{"formula": "paraelectric PbBi2Ta2O9", "case": "on the lattice of BaBi2Ta2O9", "xc": "DFT-HSE06", "calculated band gap [eV]": 2.95}
{"formula": "tetragonal BaNiPdP4", "sg": "I-4m2, tetragonal", "case": "-1.5% uniaxial strain along [100]", "xc": "SevenNet-l3i5 (machine-learned potential)", "E_strained − E_unstrained [meV/atom]": 1.245, "stress along the uniaxial loading direction (positive for tension) [GPa]": -1.379}
{"formula": "hexagonal SrHOBr", "sg": "P6_3mc, hexagonal", "xc": "SevenNet-0 (machine-learned potential)", "single-crystal elastic constant C44 [GPa]": 8.98, "ν (Hill average)": 0.313, "polycrystalline P-wave velocity [km/s]": 3.688, "shear sound speed (polycrystalline) [km/s]": 1.925, "θD from the mean sound velocity [K]": 232.5}
{"formula": "Ti4Au", "sg": "Fmmm", "xc": "PET-OMat-S (machine-learned potential)", "remark": "without LO-TO splitting", "highest Γ-point phonon frequency [cm^-1]": 263}
{"formula": "Zr2NbWS8", "sg": "Imm2", "xc": "rVV10", "ΔHf [eV/atom]": -1.22}
{"formula": "tetragonal Co5Mo3", "sg": "P4/mmm, tetragonal", "xc": "MS-B86bl", "remark": "not the ground state", "volume per atom [Å3/atom]": 12.5}
{"formula": "orthorhombic FeCo3B2", "sg": "Fmm2, orthorhombic", "xc": "DFT-PBEsol", "net magnetic moment μ [μB/atom]": 0.81}
{"formula": "tetragonal SrCrFeP2", "sg": "I-4m2, tetragonal", "xc": "DFT-HSE06", "remark": "doubtful", "single-crystal elastic constant C44 [GPa]": 32.04, "ν (Hill average)": 0.149, "polycrystalline P-wave velocity [km/s]": 4.609, "shear sound speed (polycrystalline) [km/s]": 2.959, "θD from the mean sound velocity [K]": 368.1}
{"formula": "trigonal HgCd2S2Se", "sg": "P3m1, trigonal", "xc": "Stillinger-Weber (force field)", "wavenumber of the lowest-lying optical phonon at the Brillouin zone centre (negative if imaginary) [cm^-1]": 54.75}
{"formula": "monoclinic FePt3Pd8", "sg": "P2/m, monoclinic", "xc": "EAM (force field)", "Voigt–Reuss–Hill shear modulus [GPa]": 63.15, "E_VRH [GPa]": 174.1, "ν (Hill average)": 0.379, "polycrystalline P-wave velocity [km/s]": 4.739, "shear sound speed (polycrystalline) [km/s]": 2.095, "θD from the mean sound velocity [K]": 289.7}
{"formula": "trigonal Zr2Ni4GaSb", "sg": "P-3m1, trigonal", "case": "-1% uniaxial strain along [1-100]", "xc": "DFT-PBEsol", "volume per atom [Å3/atom]": 14.8}
{"formula": "cubic Cs2RbCrF6", "sg": "Fm-3m, cubic", "xc": "DFT-r2SCAN", "net magnetic moment μ [μB/atom]": 0.30}
{"formula": "monoclinic ordered Cd0.8Hg0.2O", "sg": "C2/m, monoclinic", "case": "+1.2% biaxial strain in the (001) plane", "xc": "DFT-PBEsol", "remark": "doubtful: the average over energy may be far from the value at the Fermi level itself, and can even change the other way", "average DOS within approximately ±0.2 eV of the Fermi level [states/eV per atom]": 0.264}
{"formula": "tetragonal EuCuTeF", "sg": "P4/nmm, tetragonal", "xc": "SevenNet-l3i5 (machine-learned potential)", "volume per atom [Å3/atom]": 20.6}
{"formula": "monoclinic Hf3PtS4Te4", "sg": "P2/m, monoclinic", "xc": "vdW-DF-cx", "average DOS within approximately ±0.4 eV of the Fermi level [states/eV per atom]": 0.293}
{"formula": "hexagonal Ti3NbSe8", "sg": "P-6m2, hexagonal", "xc": "rev-vdW-DF2", "ΔHf [eV/atom]": -0.99}